DFT results

KSb2 (Fd-3m, cubic) was studied in r2SCAN (remark: doubtful), where its formation enthalpy equals -0.3 eV/atom. Within rSCAN, BaAl2ZrO6 (P4/mmm) is found to have a formation enthalpy of -3.2 eV/atom. Rh4FeCa2C4 (Fmmm, orthorhombic) was studied in PBE, where its formation enthalpy equals 0.1 eV/atom. RuRhBr6 (P-31m) was studied in LDA (remark: doubtful: it includes the strain energy of another functional's geometry), where its formation enthalpy equals -0.7 eV/atom. Within RPBE, AlScCu2O4 (P-3m1, trigonal) is found to have a formation enthalpy of -2.0 eV/atom. Within MACE-MPA-0 (machine-learned potential), InGa2AlSb4 (R3m) is found to have a formation enthalpy of -0.1 eV/atom. MoSiC2 (P-4m2) was studied in PET-OMat-S (machine-learned potential), where its formation enthalpy equals 0.4 eV/atom. Within optB86b-vdW, GaSc5Y2N8 (C222, orthorhombic) is found to have a formation enthalpy of -1.8 eV/atom. SnZrSr2O6 (P4/mbm, tetragonal) was studied in r2SCAN, where its formation enthalpy equals -3.1 eV/atom. TiVHfN3 (P3m1, trigonal) was studied in MACE-MPA-0 (machine-learned potential), where its formation enthalpy equals -1.5 eV/atom. Within PET-OMat-S (machine-learned potential), Nb3Al3As8 (P-6, hexagonal) is found to have a formation enthalpy of 0.0 eV/atom. SnSSe (P2/m, monoclinic) was studied in r²SCAN+rVV10 (remark: doubtful: it includes the strain energy of another functional's geometry), where its formation enthalpy equals -0.5 eV/atom. AlIn2As2Sb (Imm2, orthorhombic) was studied in AM05, where its formation enthalpy equals -0.2 eV/atom. Within vdW-DF-C09, NbInP2Br2 (P2/m, monoclinic) is found to have a formation enthalpy of -0.3 eV/atom. In4C2Ge (R3m, rhombohedral) was studied in optB86b-vdW (remark: doubtful: it includes the strain energy of another functional's geometry), where its formation enthalpy equals 0.8 eV/atom. BiCuCs2F6 (P4/mmm, tetragonal) was studied in PBEsol, where its formation enthalpy equals -2.2 eV/atom. Within PET-OMat-S (machine-learned potential), Ga2Cr3Nb3 (Pmm2, orthorhombic) is found to have a formation enthalpy of 0.0 eV/atom. Within LDA, antiperovskite PbCa3O (Pm-3m, cubic) is found to have a formation enthalpy of -1.9 eV/atom. rubidium tantalate (RbTaO3) (R3m, rhombohedral) was studied in r²SCAN+D3(BJ)-ATM, where its formation enthalpy equals -2.9 eV/atom. Ga3PAsSb (P3m1, trigonal) was studied in PBEsol, where its formation enthalpy equals -0.2 eV/atom. Ti3Pb2BaO9 (Cmmm, orthorhombic) was studied in SevenNet-0 (machine-learned potential), where its formation enthalpy equals -2.6 eV/atom. AgB4Ge (Pmmm) was studied in PBE, where its formation enthalpy equals 0.6 eV/atom. Within MACE-MPA-0 (machine-learned potential), Heusler MnRh2Sn (Fm-3m) is found to have a formation enthalpy of -0.5 eV/atom. ZnCdMg2S4 (Pm, monoclinic) was studied in PBE+D3+SOC (remark: doubtful: it includes the strain energy of another functional's geometry), where its formation enthalpy equals -1.2 eV/atom.